Calculated properties

HSE06 gives a NH-decorated O vacancy near the interface of amorphous SiO2 on a β-Ga2O3(-201) substrate (site 1.0 Å deep in the β-Ga2O3 layer from interface 1) (remark: one site in one model; the passivant doesn't stay bonded at the defect) a net spin moment (charge state +1) of 1 μB and a largest Hirshfeld spin of one atom, on N (charge state +1) of 0.80 μB.
DD-r2SCAN + one-dimensional multiphonon theory with HSE06 coupling gives C on O's site in HfO2 (space group Pca21) (on the O site with 4 Hf neighbours at a mean 2.18 Å, net spin 0 μB at charge +4 and 1 μB at charge +3, in a metastable form at charge +3) (remark: it has rearranged away from the named sites; from an extrapolated curve; near or past the s-wave limit, so it only shows fast capture; such values missed their lab check badly, and real capture can be far faster) a direct multiphonon capture cross-section at 300 K (electron capture at charge +4) of 1.6e-14 cm².